[DFT-PBEsol] Y2ScInN4(11-20) (R-3m), 6.7 Å film: ionization energy = 3.61 eV
[PBE+rVV10L] WMoS3Se (Pm), two-dimensional crystal, 2 layers (remark: doubtful): ionization energy = 5.63 eV